First-principles data

Crystal & System & Method & Remark & Result \\
\hline
the reaction PF3* → PF2* + F* on Ir(111) & - & harmonic transition-state theory on RPBE//rev-vdW-DF2 & - & log10 of the forward rate coefficient in s⁻¹ at 200 °C -3.5; log10 of the forward rate coefficient in s⁻¹ at 300 °C -0.7; log10 of the forward rate coefficient in s⁻¹ at 400 °C 1.3; log10 of the reverse reaction rate per site in s⁻¹ at unit coverages and 300 °C 4.9; log10 of the reaction probability per gas-surface collision at 300 °C -6.5 \\
reaction Al(C$_{2}$H$_{5}$)$_{2}$Cl* → Al(C$_{2}$H$_{5}$)Cl* + C$_{2}$H$_{5}$* on Al-terminated γ-TiAl(110) & - & harmonic transition-state theory on optB88-vdW//rev-vdW-DF2 & the same calculation in rev-vdW-DF2 missed its lab check on barriers & log10 of the forward rate coefficient in s⁻¹ at 200 °C 12.0; log10 of the forward rate coefficient in s⁻¹ at 300 °C 12.1; log10 of the forward rate coefficient in s⁻¹ at 400 °C 12.2; log10 of the reverse reaction rate per site in s⁻¹ at unit coverages and 300 °C 10.7; log10 of the reaction probability per gas-surface collision at 300 °C 0.0 \\
acac* + CH$_{3}$CH$_{2}$OH* → Hacac* + CH$_{3}$CH$_{2}$O* on Co(0001) & Hacac: acetylacetone (enol), acac: acetylacetonate & harmonic transition-state theory on rev-vdW-DF2 & this method missed its lab check on barriers & 200 °C forward rate constant per site at unit coverages, log10(k/s⁻¹) 11.3; 300 °C forward rate constant per site at unit coverages, log10(k/s⁻¹) 11.4; 400 °C forward rate constant per site at unit coverages, log10(k/s⁻¹) 11.5; log10 of the reverse reaction rate per site in s⁻¹ at unit coverages and 300 °C 10.7 \\
Ru(CO)$_{3}$(ads) → Ru(CO)$_{2}$(ads) + CO(ads) on RuAl(100) with Al termination & - & harmonic transition-state theory on rev-vdW-DF2 & this method missed its lab check on barriers & log10 of the forward rate coefficient in s⁻¹ at 200 °C -3.7; log10 of the forward rate coefficient in s⁻¹ at 300 °C -0.9; log10 of the forward rate coefficient in s⁻¹ at 400 °C 1.1; log10 of the reverse reaction rate per site in s⁻¹ at unit coverages and 300 °C 6.5 \\